{"formula": "CuBiAsCl", "sg": "No. 156", "xc": "PBE+D3(BJ)", "electron effective mass [m_e]": 0.42}
{"formula": "rock salt magnesium selenide", "xc": "DFT (PBEsol)", "volume [Å³/atom]": 20.2}